Simulation summary

We ran rev-vdW-DF2+SOC on MnFeS2 [P-4m2] (remark: doubtful: the run may have ended in a false, metastable or unconverged electronic or spin state) and found that its total magnetic moment per atom is 0.22 μB per atom. When cubic LaFe3O4 [No. 223] (in the LaAg3O4 lattice) is calculated with PBEsol, the total magnetic moment per atom is 1.36 μB per atom.